Computed values

With PET-MAD-S 1.6 (machine-learned potential), we obtain for the (10-10) surface of NbW2 (P-3m1) (7.8 Å film) a specific surface energy of 3.45 J m-2.